Simulation summary

* Zr11VO24 (Pmm2): PBE lattice constant a 7.262 Å, lattice constant b 10.75 Å, lattice constant c 5.282 Å, density 5.795 g/cm³, mean distance to the nearest neighbour 2.032 Å
* S4 Sn1 V1 (Cmmm), at 6 GPa: PBEsol theoretical band gap 0.00 eV
* Br6 Cs2 Mg1 Pb1 (P4/mmm): r2SCAN density 4.398 g/cm³, mean distance to the nearest neighbour 2.981 Å, lattice constant a 5.751 Å, lattice constant c 11.15 Å, mean distance from the Mg site to its 6 nearest neighbours 2.770 Å
* WSi2 (tungsten disilicide) (Fm-3m): LDA (VWN) density of states within about 0.2 eV of the Fermi level 0.758 states/eV per atom